Q: What does r2SCAN molecular dynamics give for the recoil ejection of SiHO2 from the surface of Si0.5Ge0.5(100)-(2×1), with one H on each dimer atom, then modified (added O: 6.5 per nm²) (kick along the outward normal to the group SiHO2 as a whole with ligands that it shared with its neighbours, which has 1 Si-O, 1 O-Ge and 1 O-Si bonds to the surface and whose Si lies 1.21 Å below the highest atom, 1.22 nm² cell at 0 K, one trajectory after a recoil of 16.16 eV)?
A: The force on the SiHO<sub>2</sub> group directed back towards the surface at 7.74 fs is 8.83 eV/Å, the force on the SiHO<sub>2</sub> group directed back towards the surface at 16.42 fs is 7.01 eV/Å, the force on the SiHO<sub>2</sub> group directed back towards the surface at 26.92 fs is 3.75 eV/Å, the force on the SiHO<sub>2</sub> group directed back towards the surface at 38.92 fs is 2.29 eV/Å, the force on the SiHO<sub>2</sub> group directed back towards the surface at 52.79 fs is 1.69 eV/Å and the force on the SiHO<sub>2</sub> group directed back towards the surface at 68.34 fs is 1.30 eV/Å.